Computed values

According to harmonic transition-state theory on r²SCAN+rVV10//rev-vdW-DF2, the reaction Mo(NH3)Cp2* → Mo(NH2)Cp2* + H* on Mo/N-terminated β-Mo2N(001) (remark: the same calculation in rev-vdW-DF2 missed its lab check on barriers; an adsorbate's ring lies on the surface, and has nearly left its metal) has a log10 k_f(200 °C) in s⁻¹ of 5.3, a log10 k_f(300 °C) in s⁻¹ of 6.5, a log10 k_f(400 °C) in s⁻¹ of 7.3 and a log10 of the reverse rate constant in s⁻¹ at 300 °C, per site at unit coverages of 1.1.
At the DFT (r2SCAN) level, SiC [F-43m] (under a constant hydrostatic pressure of 8 GPa, in tension along [100], other stresses relaxed, stress and strain counted from the hydrostatic state) shows a minimum eigenvalue of the acoustic tensor at 30% tensile strain of 13.4 GPa.
At the r²SCAN+rVV10 level, a lone Ni adatom on 1.5% biaxially compressed Cu(110) shows a nearest-neighbor Cu distance at the saddle point of the minimum-barrier hop of 2.28 Å, an adatom z coordinate at the saddle point of the easiest hop, with the clean surface's topmost atom at z = 0 of 0.81 Å, a net atomic charge from Bader analysis at the saddle of the easiest hop of -0.05 e and an unsigned Hirshfeld spin moment of the adatom in the transition state for the easiest hop of 0.67 μ_B.
At the hybrid DFT (HSE06) level, Cd on Ga's site next to Mg on Ga's site in wurtzite GaN [P63mc] (charge -1, spin 1/2, about Cs symmetry, nucleus: Mg with 4 N at 2.02 to 2.05 Å, part of the defect, 2.05 Å from the atom with the most spin) shows a ²⁵Mg nuclear quadrupole coupling constant of 7.25 MHz, a quadrupole asymmetry parameter of 0.34, an atomic spin population (Voronoi partitioning) of 0.002 electrons, a s-orbital spin population in the atom's PAW sphere of -0.002 electrons and a d-orbital spin population in the atom's PAW sphere of 0.002 electrons.
At the LAK on r²SCAN geometries level, heavily doped AlAs (F-43m) with 1.56% substitution of Al by C ([C] = 3.4×10²⁰ cm⁻³) (periodic array of neutral dopants, at the undoped r2SCAN lattice, no spin-orbit coupling) (remark: not checked against measurements) shows a calculated average position of the spin-majority impurity-derived gap band with respect to the valence band top of 1.29 eV, a calculated E_min − E_VBM for the majority-spin impurity band in the gap of 1.01 eV, a calculated upper edge of the majority-spin impurity band in the gap, measured from the valence band maximum of 1.37 eV, a proportion of majority-spin in-gap impurity band states occupied by electrons of 97 %, a fraction of the majority-spin in-gap impurity band localized on C of 23 % and a degree of localisation of the majority-spin in-gap impurity band on the atoms neighbouring C of 42 %.
At the hybrid DFT (HSE06) level, substitutional lanthanum on the molybdenum site in hexagonal molybdenum ditelluride (remark: less sure for a partly filled d or f shell; a charge may not be stable; not checked against measurements) shows a (2-/3-) level relative to the valence band maximum of 1.07 eV and a (2-/3-) level's depth below the conduction band minimum of 0.14 eV.
According to LAK on r²SCAN geometries, an H atom (neighbours In at 1.75 Å (which has 4 O), In at 2.37 Å (4 O); nearest O at 2.58 and 2.71 Å) at an O vacancy with one H 2.1 Å away (charge -1; as H on metal; the missing O was bonded to 3 In; the metals nearest to the vacant site are In at 1.7 Å, In at 1.8 Å, In at 2.2 Å, In at 3.6 Å and In at 3.9 Å) in amorphous indium-zinc oxide (5:1 In:Zn) (remark: such values missed their lab check, which had only other elements; a learned potential made the glass; the structure isn't a minimum in HSE06; metals trap two of the electrons, and in HSE06 such forms are almost never as stable as charge +1) has a ²H quadrupolar coupling constant (C_Q) of 0.052 MHz and a η (EFG) of 0.29.
At the PBEsol on HSE06 geometries level, copper in an interstitial position paired with substitutional sulfur on the oxygen site in monoclinic hafnia (charge 0, spin 1/2, on the O site with 3 Hf at a mean 2.08 Å, about C1 symmetry, nucleus: Hf with 7 O at 2.08 to 2.25 Å and 1 Cu at 2.84 Å, 2.84 Å from the atom with the most spin) (remark: this charge is never the stable one) shows an atomic spin population (Voronoi partitioning) of 0.075 electrons.
According to DFT (r2SCAN), an O atom (bonded to 2 Ga and 1 Zn; 3.73 Å from the defect) at an O vacancy (charge +2; the missing O was bonded to 3 Ga; nearest metals Ga at 2.5 Å, Ga at 3.3 Å, Zn at 3.3 Å, Zn at 3.4 Å and Ga at 3.5 Å) in amorphous gallium-zinc oxide (2:1 Ga:Zn) (remark: such values missed their lab check; a learned potential made the glass; includes a lasting rearrangement of the glass) has a C_Q (e²qQ/h) of ¹⁷O of 6.09 MHz and a η (EFG) of 0.41.
At the ωB97M-V//ωB97X-D3(BJ) level, gaseous MoCl4(py) (name: tetrachloro(pyridine)molybdenum) (remark: not checked against measurements) shows an adiabatic EA of 2.73 eV.
According to HSE06-D3(BJ)//r²SCAN+rVV10, the reaction Si-H* + PCl3 → Si-PCl2* + HCl (ligand exchange on a hydrogen-ended surface) on H/Si(100)-(2×1) with one H at each end of every dimer (1.18 nm² cell) (remark: its k-points omit Γ, so the gap may be too wide) has a calculated electronic gap of the thin slab model with its surface states prior to the reaction step of 2.12 eV, a position of the slab's highest filled level on the vacuum scale prior to the reaction step of -5.50 eV, a lowest unoccupied energy level of the starting slab with respect to vacuum of -3.38 eV, a calculated band gap of the thin slab at the transition state (surface states included) of 1.58 eV, a calculated E_LUMO − E_HOMO of the thin slab after the step (surface states counted, any volatile product removed) of 2.12 eV and a highest occupied level of the slab relative to the vacuum level after the reaction and removal of any gaseous product of -5.81 eV.
At the r²SCAN+rVV10 level, the etch step (*N)2(*NH)SiF + CH3F(g) → (*N)2SiF2 + *NH(CH3) (CH3F breaking the Si-N back bond (to *NH)) on β-Si3N4(0001) surface with 6.0 F atoms and 6.0 NH groups per nm² (1.50 nm² cell) (remark: not checked against measurements; the path runs on past a lower adduct) shows an energy change on forming the product from the separated reactants of 1.95 eV.
At the DFT-PBEsol level, a 6-atom Au cluster on the bare RuAl(110) surface (lowest heaped or upright form) shows a shortest Au-Au bond length in the cluster of 2.74 Å, a shortest distance to a surface Al atom of 2.53 Å, a Q_Bader of the cluster of -2.24 e, a μ_spin(cluster), Hirshfeld of 0.0 μ_B and a cluster–support adhesion energy, E_adh (gas-phase cluster fixed in the adsorbed geometry as reference, positive for binding) of 11.08 eV.
At the r²SCAN+rVV10 level, the etch step (*O)SiF(CH3)2 + HF(g) + H2O(g) → *OH + H2O(g) + SiF2(CH3)2(g) (HF breaking the last Si-O back bond, with H2O as the proton's relay) on α-cristobalite SiO2(101) slab terminated by 4.9 single Si–OH groups per nm² of surface (1.63 nm² cell) shows a vacuum-referenced highest occupied eigenvalue of the slab prior to the step of -7.69 eV, a pre-reaction lowest unoccupied energy level of the slab with respect to vacuum of -1.24 eV, a highest occupied energy level of the slab relative to vacuum after the reaction step and removal of any gaseous product of -8.32 eV and a lowest unoccupied energy level of the slab relative to vacuum after the reaction step and removal of any gaseous product of -1.60 eV.
According to PBEsol on HSE06 geometries, an N dangling bond (backed by three Ga) with S in place of the N (charge 0; 0.5 Å into the Al0.25Ga0.75N from the interface at the N face (000-1) of Al0.25Ga0.75N; nearest its centre are S at 0.0 Å, Ga at 2.3 Å and Ga at 2.3 Å) in a stack of Al2O3-on-Al0.25Ga0.75N heterostructure with (0001) substrate orientation (remark: atoms' shifts narrowly missed their lab check; one small model of the interface; the glass has partly ordered) has a mean initial-state Ga 2p core-electron binding energy shift (ΔCEBE) induced by the defect on 3 atoms lying 2.3 Å from its centre of 0.22 eV, an initial-state O 1s BE with the defect minus that without it, for one atom 3.1 Å from the defect center of -0.15 eV, a mean initial-state O 1s core-electron binding energy shift (ΔCEBE) induced by the defect on 2 atoms lying 3.2 Å from its centre of -0.12 eV, an initial-state N 1s BE with the defect minus that without it, for one atom 3.2 Å from the defect center of -0.01 eV, a mean initial-state N 1s core-electron binding energy shift (ΔCEBE) induced by the defect on 5 atoms lying 3.3 Å from its centre of 0.00 eV and a mean initial-state Al 2p core-electron binding energy shift (ΔCEBE) induced by the defect on 2 atoms lying 3.5 Å from its centre of -0.01 eV.
At the DD-r²SCAN level, a vacancy of Mg in MgO [Fm-3m] (net spin 3 μB at charge +1 and 2 μB at charge 0) shows a (+/0) level relative to the valence band maximum of 1.40 eV and a (+/0) level's depth below the conduction band minimum of 7.23 eV.
At the hybrid DFT (HSE06) level, rhodium in an interstitial position in α-aluminum oxide [R-3c] (charge +1, spin 1, about S6 symmetry, nucleus: Al with 6 O at 1.85 to 1.97 Å, 6.61 Å from the atom with the most spin, mean of 6 alike) shows a ²⁷Al C_Q of 2.13 MHz, a quadrupole asymmetry parameter of 0.65 and an atomic spin population (Voronoi partitioning) of 0.000 electrons.
According to hybrid DFT (HSE06), substitutional silicon on the yttrium site in cubic yttria (charge 0, spin 1/2, on the Y site with 6 O at a mean 2.28 Å, about C1 symmetry, nucleus: Y with 6 O at 2.20 to 2.65 Å, with the most spin) (remark: this charge is never the stable one) has an atomic spin population (Voronoi partitioning) of 0.234 electrons, a s-orbital spin population in the atom's PAW sphere of 0.018 electrons, a p-projected spin magnetization within the atom's PAW sphere of 0.035 electrons, a d-orbital spin population in the atom's PAW sphere of 0.101 electrons and a f-projected spin magnetization within the atom's PAW sphere of 0.002 electrons.
According to ωB97X-D3(BJ), the gas-phase reaction Ru(cyclo[CHCHCHCHN])(EtCp) + SiH(OSiH3)3 → RuH(cyclo[CHCHCHCHN]) + Si(OSiH3)3(cyclo[C(CH2CH3)CHCHCHCH]) (second reactant: a molecular model of a hydride; surface modeled: silica) has a distance between the newly bonded Ru and H atoms in the first product of 1.63 Å, a first-product Mayer bond order for the newly created Ru–H bond of 0.92, a Hirshfeld charge q(Ru) in the first product of 0.33 e, a new Si–C bond length in the second product of 1.88 Å, a Mayer bond index for the Si-C bond formed in the second product of 0.92 and a q(Si) (Hirshfeld, reaction site, second product) of 0.55 e.
At the DFT (r2SCAN) level, Ge on Zr's site next to Ge on Zr's site in monoclinic ZrO2 [P21/c] (in its lowest form at each charge) (remark: the supercell may bias an open shell's anisotropy; not checked against measurements) shows a lowest eigenvalue of the elastic dipole tensor in charge state +1, with the Fermi level at the VBM (positive for lattice expansion) of -27.3 eV, a middle eigenvalue of the elastic dipole tensor, charge state +1, E_F at the valence band maximum (positive for lattice expansion) of -12.9 eV and a maximum eigenvalue of the elastic dipole tensor P_ij for q = +1 and E_F = E_VBM (positive = expansive) of 4.1 eV.
According to CCSD(T)//ωB97X-D3(BJ), RhCl3 + CH3C(O)OH → Rh(CH3C(O)O)Cl2 + HCl (protonolysis, gas phase) (remark: the same calculation in ωB97M-V missed its lab check on activation energies; a ground state's spin is unsure; its basis overbinds saddles with such heavy atoms, so the barrier is probably too low) has an enthalpic barrier at 298 K from infinitely separated reactants along the singlet reaction path of -32.7 kJ mol⁻¹.
At the RPBE//rev-vdW-DF2 level, HCOOH* dissociation to HCOO* and H* on Rh(111) with 1.9 preadsorbed methylcyclopentadienyl groups per nm² (1.57 nm² cell) shows a reverse activation barrier from the separately adsorbed products of 0.79 eV.
At the optB88-vdW//rev-vdW-DF2 level, SiICH3 on Si-terminated HfSi(210) (b < c < a setting) (remark: the same calculation in rev-vdW-DF2 missed its lab check) shows a formation energy ΔE_f with respect to gaseous CH4, SiH4, HI and H2 of -1.75 eV.
At the PW6B95-D3(BJ)//ωB97X-D3(BJ) level, Ta(CH3)3I2 + Al(CH3)3 → Ta(CH3)4I + Al(CH3)2I (gas-phase ligand exchange) (remark: not checked against measurements) shows a ΔH_rxn at 298 K of 12.6 kJ mol⁻¹.